{"formula": "orthorhombic PtK2As2", "sg": "Cmcm", "xc": "GW (G0W0 from HSE06)", "quasiparticle weight at valence top": 0.75, "quasiparticle weight at conduction bottom": 0.78}
{"formula": "TaNbIr2", "sg": "P4/mmm", "xc": "DFT (r2SCAN)", "nearest neighbours (Ta–Ir) [Å]": 2.78, "nearest neighbours (Nb–Ir) [Å]": 2.81}
{"formula": "tetragonal VAmSrO4", "sg": "I4mm", "xc": "r2SCAN+U", "sizes of spin moments (with spin-orbit coupling, Am) [μB]": 5.47, "sizes of spin moments (with spin-orbit coupling, V) [μB]": 1.29, "net spin moment (with spin-orbit coupling) [μB per formula unit]": 7.84}
{"formula": "YSc3Mg3", "sg": "P63/m", "xc": "DFT (r2SCAN)", "elastic constant (C11) [GPa]": 76.8, "elastic constant (C12) [GPa]": 40.2, "elastic constant (C13) [GPa]": 24.1, "elastic constant (C33) [GPa]": 95.1, "elastic constant (C44) [GPa]": 25.7}
{"formula": "tetragonal Fe5Se4", "sg": "I4/m", "xc": "DFT (r2SCAN)", "log moment slope with log volume": 0.41, "hydrostatic bulk modulus [GPa]": 59.2}
{"formula": "YAg7F12", "sg": "P-1", "xc": "DFT (r2SCAN)", "electrons per atom (filled shells, Ag 4d)": 9.7, "band centre from the valence band top (filled shells, Ag 4d) [eV]": -1.63, "electrons per atom (filled shells, Y 4d)": 1.0, "band centre from the valence band top (filled shells, Y 4d) [eV]": -4.37, "electrons per atom (filled shells, F 2p)": 5.6, "band centre from the valence band top (filled shells, F 2p) [eV]": -3.79}
{"formula": "cubic BiAuPdCa", "sg": "F-43m", "xc": "DFT (r2SCAN)", "interband ε2 (0.5 eV)": 32, "interband ε2 (0.75 eV)": 38, "interband ε2 (1 eV)": 37, "interband ε2 (1.25 eV)": 37, "interband ε2 (1.5 eV)": 48, "interband ε2 (2 eV)": 15}
{"formula": "orthorhombic Pd4Hf2ScSi4", "sg": "Immm", "xc": "DFT (r2SCAN)", "field gradient Vzz (Sc) [×10²¹ V/m²]": -1.93, "field gradient's asymmetry (Sc)": 0.02, "quadrupole coupling size (Sc) [MHz]": 10.3, "highest NQR line (Sc) [MHz]": 2.20, "field gradient Vzz (Hf) [×10²¹ V/m²]": 10.5, "field gradient's asymmetry (Hf)": 0.91}